DFT results

r²SCAN with the gap of HSE06, with independent particles predicts that La₂CuAlO₆ (R-3) (gap: HSE06, wavelength: 365, period: 100, width: 30, height: 150) has a film RI at 365 nm of 2.55 and a k (film, λ = 365 nm) of 1.26.
r²SCAN with the gap of VASP's r²SCAN, with independent particles gives Bi₂SnS₄ (Pnma) (gap: own, wavelength: 365, period: 100, width: 30, height: 150) a film RI at 365 nm of 3.75 and a k (film, λ = 365 nm) of 2.69.
r²SCAN, with independent particles predicts that W2MnCoB2 (Pmn21) (gap: HSE06, wavelength: 365, period: 100, width: 30, height: 150) has a film RI at 365 nm of 3.01 and a k (film, λ = 365 nm) of 2.91.
r²SCAN with the gap of HSE06, with independent particles gives MgHf₂CoNi₂Sb₃ (P3m1) (gap: HSE06, wavelength: 365, period: 100, width: 30, height: 200) a film RI at 365 nm of 3.90 and a k (film, λ = 365 nm) of 2.43.
r²SCAN+rVV10, with independent particles gives Ag₃Ru₄Te₉Br (P2₁) (gap: HSE06, wavelength: 365, period: 100, width: 30, height: 150) a film RI at 365 nm of 3.51 and a k (film, λ = 365 nm) of 2.61.
r²SCAN with the gap of HSE06, with independent particles gives BaCaSi (P4/nmm) (gap: HSE06, wavelength: 365, period: 100, width: 30, height: 150) a film RI at 365 nm of 2.55 and a k (film, λ = 365 nm) of 2.53.
r²SCAN, with independent particles predicts that Ru3OsGa4Al4 (P4mm) (gap: HSE06, wavelength: 365, period: 100, width: 30, height: 120) has a film RI at 365 nm of 3.99 and a k (film, λ = 365 nm) of 2.42.
r²SCAN with the gap of HSE06, with independent particles predicts that AgSi₂P₃ (Cmc2₁) (gap: HSE06, wavelength: 365, period: 100, width: 30, height: 150) has a film RI at 365 nm of 3.29 and a k (film, λ = 365 nm) of 2.77.
r²SCAN, with independent particles gives Ti₂Sn₈O₅ (P2₁) (gap: HSE06, wavelength: 365, period: 100, width: 30, height: 150) a film RI at 365 nm of 3.24 and a k (film, λ = 365 nm) of 2.61.
r²SCAN with the gap of G₀W₀@r²SCAN, with independent particles predicts that B1 PbS (gap: G0W0, wavelength: 365, period: 100, width: 30, height: 150) has a film RI at 365 nm of 4.85 and a k (film, λ = 365 nm) of 2.84.
r²SCAN with the gap of G₀W₀@r²SCAN, with independent particles predicts that Hf₄Ti₂RhIr₅Bi₂Sb₄ (P-4m2) (gap: G0W0, wavelength: 365, period: 100, width: 30, height: 150) has a film RI at 365 nm of 3.74 and a k (film, λ = 365 nm) of 2.45.
r²SCAN with the gap of G₀W₀@r²SCAN, with independent particles gives ScHfIrPtSb₂ (R3m) (gap: G0W0, wavelength: 365, period: 100, width: 30, height: 150) a film RI at 365 nm of 3.62 and a k (film, λ = 365 nm) of 2.47.